Calculated properties

Calculations on gaseous PBr2 (name: phosphorus dibromide) with binary-encounter-Bethe (BEB) theory on G0W0 levels//ωB97X-D3(BJ) (remark: not checked against measurements) yield a total electron impact ionisation cross-section at 10 eV of 0.152 Å², a total electron impact ionisation cross-section at 12 eV of 0.830 Å², a total electron impact ionisation cross-section at 15 eV of 2.92 Å², a total electron impact ionisation cross-section at 20 eV of 6.09 Å², a total electron impact ionisation cross-section at 30 eV of 9.86 Å² and a total electron impact ionisation cross-section at 50 eV of 12.2 Å².

With RPBE//r2SCAN+rVV10, we obtain for the reaction O-H* + FeCp2 → O-Fe(C5H5)* + CpH (first ligand exchange) on alpha-cristobalite SiO2 (101) surface, single silanol coverage 4.9 /nm² (surface supercell of 1.63 nm²) (remark: r2SCAN+rVV10 missed its lab check on barriers; a higher saddle may lie on the way; a spin crossing wasn't calculated; a structure isn't fully relaxed; its electronic state is in doubt; the path was followed in a higher electronic state) an activation energy from the adsorbed state of 2.58 eV, a transition state energy with respect to the isolated reactants of 2.80 eV, a reverse reaction barrier relative to the adsorbed product state of 1.02 eV and an overall activation energy, largest rise from any state to a later one, with desorption included of 2.80 eV.

With r2SCAN+rVV10//rev-vdW-DF2, we obtain for Hf(HBr)NBr2 adsorbed on Hf/N-terminated HfN(100) (remark: the same calculation in rev-vdW-DF2 missed its lab check) a formation energy taking Hf(s), HBr(g), NH3(g) and H2(g) as the reference states of -6.81 eV.

With rev-vdW-DF2//r2SCAN+rVV10, we obtain for the reaction H(surface) + HF(g) → F(surface) + H2(g) on 4H-SiC(000-1) with each top C singly capped by H, 6.1 H per nm² of which are replaced by F (cell area 0.98 nm²) (remark: r2SCAN+rVV10 missed its lab check on metals; a rebuilt layer, which a real surface needn't reach; on the hexagonally stacked one of this polytype's two terraces) a mean energy of reaction for building up this coverage from zero of 0.41 eV and a coverage-averaged reaction energy, 3.1 nm⁻² → this coverage of -0.46 eV.